DFT results

YMn2B6 (yttrium manganese boride) in No. 71 was studied in r2SCAN, where its R(589 nm) equals 51.76 %, its index of refraction n for 589 nm light equals 2.982, its Im(ñ) at 589 nm equals 2.978, its index of refraction n for 193 nm light equals 2.061 and its Im(ñ) at 193 nm equals 1.949.